Calculated properties

GaCo4Sc4 in C2/m, no. 12; DFT-r2SCAN; mean Bader effective charge Q_B of Sc 1.48 e; mean Bader effective charge Q_B of Co -1.33 e; mean Bader effective charge Q_B of Ga -0.57 e
Ga7Pt12La2 in P-6, no. 174; DFT-r2SCAN; mean Bader effective charge Q_B of La 1.73 e; mean Bader effective charge Q_B of Pt -0.73 e; mean Bader effective charge Q_B of Ga 0.76 e
CoLiK2H6 in P-3m1, no. 164; DFT-r2SCAN; mean Bader effective charge Q_B of K 0.82 e; mean Bader effective charge Q_B of Li 0.86 e; mean Bader effective charge Q_B of Co 0.41 e; mean Bader effective charge Q_B of H -0.48 e
Ni2YLa3 in C2/m, no. 12; DFT-r2SCAN; mean Bader effective charge Q_B of La 0.61 e; mean Bader effective charge Q_B of Y 1.05 e; mean Bader effective charge Q_B of Ni -1.43 e
Cu2PdY8 in C2/m, no. 12; DFT-r2SCAN; mean Bader effective charge Q_B of Y 1.04 e; mean Bader effective charge Q_B of Pd -3.05 e; mean Bader effective charge Q_B of Cu -2.65 e
NiLa in Cmcm, no. 63; DFT-r2SCAN; mean Bader effective charge Q_B of La 1.13 e; mean Bader effective charge Q_B of Ni -1.13 e
AgMg2BaGe in I4mm, no. 107; DFT-r2SCAN; mean Bader effective charge Q_B of Ba 1.23 e; mean Bader effective charge Q_B of Mg 1.39 e; mean Bader effective charge Q_B of Ag -1.72 e; mean Bader effective charge Q_B of Ge -2.28 e
C4H10SeSn in P21/c; r2SCAN+rVV10; mean Bader effective charge Q_B of Sn 1.61 e; mean Bader effective charge Q_B of C -0.52 e; mean Bader effective charge Q_B of H 0.03 e; mean Bader effective charge Q_B of Se 0.14 e
Al2Ru2Sc in P4/mbm, no. 127; DFT-r2SCAN; mean Bader effective charge Q_B of Sc 1.45 e; mean Bader effective charge Q_B of Ru -2.40 e; mean Bader effective charge Q_B of Al 1.67 e
barium thiosilicate in Pnma, no. 62; r2SCAN+rVV10; mean Bader effective charge Q_B of Ba 1.53 e; mean Bader effective charge Q_B of Si 2.73 e; mean Bader effective charge Q_B of S -1.45 e
Bi5In4 in C2/m, no. 12; r2SCAN+rVV10; mean Bader effective charge Q_B of In 0.15 e; mean Bader effective charge Q_B of Bi -0.12 e
Cu3Pd5 in Cmmm, no. 65; DFT-r2SCAN; mean Bader effective charge Q_B of Pd -0.17 e; mean Bader effective charge Q_B of Cu 0.28 e
GaPd3Mg6 in Cmc2_1, no. 36; DFT-r2SCAN; mean Bader effective charge Q_B of Mg 1.48 e; mean Bader effective charge Q_B of Pd -2.41 e; mean Bader effective charge Q_B of Ga -1.67 e
AuIn in Cmcm; DFT-r2SCAN; mean Bader effective charge Q_B of Au -0.76 e; mean Bader effective charge Q_B of In 0.76 e
CuFe2Ti3 in P4/mmm, no. 123; DFT-r2SCAN; mean Bader effective charge Q_B of Ti 1.24 e; mean Bader effective charge Q_B of Fe -1.28 e; mean Bader effective charge Q_B of Cu -1.14 e
Zn2CdCs2O4 in C2/m, no. 12; DFT-r2SCAN; mean Bader effective charge Q_B of Cs 0.82 e; mean Bader effective charge Q_B of Cd 1.17 e; mean Bader effective charge Q_B of Zn 1.19 e; mean Bader effective charge Q_B of O -1.30 e